Simulation summary

[PBEsol ΔSCF on r2SCAN+rVV10 geometries] α-cristobalite SiO2(101) surface with 2.4 OSi(CH3)3 and 2.4 OH groups per nm², N atom (in C2H6N; bonded to 2 C, and to C of the surface) of reacted Sn(NMe2)4 (split into C4H12N2Sn (with no bond to the surface), C2H6N (on Si) and C3H9N (with CH3 from the slab, with no bond to the surface)), 0.61 nm⁻² coverage (remark: not checked against measurements; one of several forms of this termination; other products may be lower): N 1s CLS w.r.t. N coordinated to 2 C and 1 Sn in a free Sn(NMe2)4 molecule = 1.00 eV